According to r2SCAN meta-GGA, CaZnSn(10-12) (P63mc, no. 186) (half a plane of Zn termination above Sn and 2 Ca and, on the other side, half a plane of Zn termination above Sn) has an average surface energy of 0.90 J/m^2 and a mean tensile surface stress τ (in-plane average) of 0.2 N/m.
At the r2SCAN meta-GGA level, Gd3ScO6(10-11) (R-3, no. 148) (half a plane of Gd termination above O) shows an average surface energy of 1.37 J/m^2, a position of filled surface states above the valence band edge of 0.58 eV, a lowest empty surface level below the bottom of the conduction band of 0.77 eV and a mean tensile surface stress τ (in-plane average) of 1.1 N/m.
At the r2SCAN+rVV10 level, the (001) surface of BaCdSb2 (I4/mmm) (ending in half a plane of Ba over Sb and, on the other side, ending in half a plane of Ba over 2 Sb) shows an average surface energy of 0.76 J/m^2 and a mean tensile surface stress τ (in-plane average) of -0.6 N/m.
At the r2SCAN meta-GGA level, Cu3Sn(0 1 0) (Cmcm, no. 63) (Sn termination above Cu, 2 Cu, 2 Cu, Cu, Sn, Sn and Cu and, on the other side, Sn termination above Cu, 2 Cu, 2 Cu and Cu) shows an average surface energy of 0.92 J/m^2 and a mean tensile surface stress τ (in-plane average) of 2.5 N/m.
According to r2SCAN meta-GGA, ZrRuSi(11-21) (P-62m, no. 189) (RuSi termination above Zr and, on the other side, 2 Si termination above 2 Zr) has an average surface energy of 2.08 J/m^2 and a mean tensile surface stress τ (in-plane average) of 1.5 N/m.
According to r2SCAN meta-GGA, Bi4MnS7(0 0 1) (C2/m, no. 12) (S termination above Bi) has an average surface energy of 0.19 J/m^2 and a mean tensile surface stress τ (in-plane average) of -0.1 N/m.
At the r2SCAN meta-GGA level, Y4Ge3(1 0 0) (I-43d, no. 220) (Ge termination above 2 Y and, on the other side, 2 Y termination above 2 Ge) shows an average surface energy of 1.38 J/m^2 and a mean tensile surface stress τ (in-plane average) of 0.6 N/m.
According to r2SCAN meta-GGA, the (10-10) surface of Y3Co11B4 (P6/mmm) (ending in CoB2 over 6 Co and, on the other side, ending in Y3Co3 over CoB2) has an average surface energy of 2.31 J/m^2 and a mean tensile surface stress τ (in-plane average) of 1.9 N/m.
According to r2SCAN meta-GGA, Sc2WMn3(0 0 1) (C2/m, no. 12) (Mn termination above Sc and, on the other side, Sc termination above WMn2) has an average surface energy of 1.95 J/m^2 and a mean tensile surface stress τ (in-plane average) of 1.2 N/m.
At the r2SCAN meta-GGA level, the (001) surface of EuAl3(BO3)4 (C2) (ending in O over O and Al and, on the other side, ending in O over O and B) shows an average surface energy of 0.90 J/m^2 and a mean tensile surface stress τ (in-plane average) of 2.7 N/m.
At the r2SCAN meta-GGA level, alluaudite-type Na3In2(PO4)3(1 0 0) (O termination above O and Na3P and, on the other side, O termination above 2 O) shows an average surface energy of 0.77 J/m^2, a position of filled surface states above the valence band edge of 0.87 eV, a lowest empty surface level below the bottom of the conduction band of 0.65 eV and a mean tensile surface stress τ (in-plane average) of 1.2 N/m.
At the r2SCAN meta-GGA level, FeNb3S6(10-10) (P6322, no. 182) (Nb2S4 termination above FeNb2S4 and, on the other side, FeNb2S4 termination above FeNb2S4) shows an average surface energy of 1.42 J/m^2 and a mean tensile surface stress τ (in-plane average) of 0.1 N/m.